Simulation summary

Within GW (G0W0 from PBE), AuAlCl4 [C2/m] is found to have a computed smallest direct gap of 3.671 eV.
Within GGA-PBEsol, GeSi11 [P3m1] (on the lattice of SnSi11) is found to have a mean distance to the nearest neighbour of 2.387 Å and a mean distance from the Ge site to its 4 nearest neighbours of 2.413 Å.
hawleyite (cadmium(II) sulfide) (+1.5% biaxial strain parallel to (111)) was studied in DFT-LDA, where its hole mass (harmonic mean over directions) equals 0.237 m_e. Experiment gives unstrained CdS (P63mc) a hole mass of 0.8 m_e (300 K).
AlCdZr4C2 [P-6m2] was studied in MACE-MPA-0 (machine-learned potential), where its volume equals 17.9 Å³/atom.
VTa3O10 [Pm] (+1.5% biaxial strain parallel to (100)) was studied in PET-MAD-S 1.6 (machine-learned potential), where its volume equals 13.6 Å³/atom.
SnGe [P63mc] was studied in SevenNet-0 (machine-learned potential), where its volume equals 30.0 Å³/atom.
NiLiCsF6 [F-43m] was studied in GGA-PBEsol, where its density equals 3.518 g/cm³, its mean distance to the nearest neighbour equals 2.053 Å, its lattice constant a equals 8.387 Å and its mean distance from the Li site to its 12 nearest neighbours equals 2.981 Å.
Within DFT-LDA, Zr3Sc [Pm-3m] (remark: doubtful) is found to have a density of states at the Fermi level of 1.632 states/eV per atom.
Within MACE-MPA-0 (machine-learned potential), AlPO4 [I-4] (-0.75% biaxial strain in the (001) plane) is found to have a lowest optical phonon at the zone centre (negative if imaginary) of 112.1 cm⁻¹.
Within EAM (force field), Ni3PtFe8 [P-3m1] (under uniaxial strain of +0.75% in the [0001] direction) is found to have an energy relative to the unstrained cell of 0.474 meV/atom and a uniaxial stress, positive in tension of 1.731 GPa.
Sc3InO6 [Pm] was studied in GGA-PBE, where its electron effective mass equals 0.53 m_e.
Within HSE, moschelite (mercury(I) iodide) [I4/mmm] is found to have a computed smallest direct gap of 2.620 eV.
PbSiSb2 [R3m] was studied in DFT-LDA, where its volume equals 33.4 Å³/atom.
Within GGA-PBEsol, AlGaPAs [R3m] (+0.5% biaxial strain parallel to (11-20)) is found to have a volume of 21.7 Å³/atom.
HgNa4As2 [R-3m] was studied in WC, where its volume equals 27.9 Å³/atom.
NbAgS3 [R3c] was studied in MACE-MPA-0 (machine-learned potential), where its formation energy equals -0.47 eV/atom.
Within GGA-PBE, TiPtSi [Pnma] (on the lattice of ZrPtSi) (remark: doubtful: differences from other cells or methods may come from unequal k-meshes, smearings or other settings) is found to have a lowest optical phonon at the zone centre (negative if imaginary) of 56.39 cm⁻¹.
15R-carborundum [R3m] (+1.5% biaxial strain parallel to (0001)) was studied in PBE+D3, where its electron effective mass equals 0.35 m_e. In the lab, unstrained SiC (15R, R3m) shows an electron mass of 1 m_e.
CuRh [P-6m2] (-1% biaxial strain parallel to (0001)) was studied in revPBE (remark: doubtful), where its largest spin moment on one atom equals 0.209 μB.
AlGaIn3As5 [R3m] was studied in DFT-LDA, where its computed band gap equals 0.00 eV.
Within GGA-PBEsol, MgCaTe2 [P3m1] (+3.6% biaxial strain parallel to (0001)) is found to have a static dielectric constant of 8.0.
Within PET-OMAD-S (machine-learned potential), Zn2Be2SeSTe2 [P3m1] is found to have a volume of 21.6 Å³/atom.
Within PET-OMAD-S (machine-learned potential), ZnMg5Te6 [P31m] is found to have an elastic constant C44 of 10.90 GPa, a Poisson's ratio (Hill average) of 0.347, a longitudinal speed of sound in a polycrystal of 3.606 km/s, a transverse speed of sound in a polycrystal of 1.745 km/s and an elastic Debye temperature of 183.1 K.
A freestanding sheet of ZrSeTe (with the lattice vectors of MoSeTe) was studied in r²SCAN, where its mean distance to the nearest neighbour equals 2.716 Å, its height between the outermost atoms equals 3.844 Å and its mean distance from the Zr site to its 6 nearest neighbours equals 2.768 Å.